Calculated properties

Within hybrid DFT (HSE06), the (10-10) surface of U3O8 (P-62m) (11.7 Å film) is found to have a largest single-site spin moment (m_max) of 0.850 μ_B. Within hybrid DFT (HSE06), a (110)-oriented surface of caesium hexachlororuthenate(IV) (Fm3̄m, No. 225) (10.7 Å film) is found to have a largest single-site spin moment (m_max) of 1.556 μ_B. Within hybrid DFT (HSE06), the (010) double perovskite La₂CoPtO₆ surface (11.6 Å film) is found to have a largest single-site spin moment (m_max) of 2.948 μ_B. the (100) TiNbO₄ surface (Pmma, No. 51) (3.9 Å film) was studied in hybrid DFT (HSE06), where its largest single-site spin moment (m_max) equals 0.315 μ_B. A neutral La vacancy in a sheet of LaHI2 (64-atom cell) was studied in hybrid DFT (HSE06) (remark: doubtful), where its largest single-site spin moment (m_max) equals 0.639 μ_B. the (112̄0) chromium dinitride surface (P6̄m2, No. 187) (5.4 Å film) was studied in DFT-PBEsol, where its largest single-site spin moment (m_max) equals 1.698 μ_B. Neutral H in an interstitial position in Fr₂AgSbCl₆ (Fm3̄m, No. 225) (30-atom cell) was studied in hybrid DFT (HSE06) (remark: doubtful: two programs disagree under PBEsol), where its largest single-site spin moment (m_max) equals 0.832 μ_B. Within DFT-PBEsol, Cs₂KMoBr₄Cl₂ (I4/mmm, No. 139) is found to have a largest single-site spin moment (m_max) of 1.900 μ_B.